Calculations on Cs3NpS8U3 (space group R-3m) with r²SCAN+rVV10 yield a field gradient Vzz (Cs) of -13.6 ×10²¹ V/m², a field gradient's asymmetry (Cs) of 0.60, a quadrupole coupling size (Cs) of 1.13 MHz and a highest NQR line (Cs) of 0.233 MHz.